DFT results

Task: estimate the mBEEF result for HfAgZn (100) (I4mm) (7.6 Å film) (remark: doubtful: it includes the strain energy of another functional's geometry).
Answer: E_surf 1.56 J/m^2

Task: estimate the DFT-HSE06 result for ordered Cd0.2Hg0.8Se0.2Te0.8 (010) (Imm2) (9.1 Å film) (remark: doubtful: it includes the strain energy of another functional's geometry).
Answer: E_surf 0.14 J/m^2

Task: estimate the PET-OMat-S (machine-learned potential) result for TiAl12 (001) (Im-3) (3.8 Å film).
Answer: E_surf 1.09 J/m^2

Q: What does DFT-r2SCAN give for the (110) surface of WSnS3Se (Imm2) (10.2 Å film)?
A: The E_surf is 0.27 J/m^2.